DFT results

compound, symmetry, functional, result
CaI2Cl4, Imma, HSEsol, ε_s 10.7
LiSiB, "F-43m, #216", r2SCAN meta-GGA, volume 10.4 Å³ per atom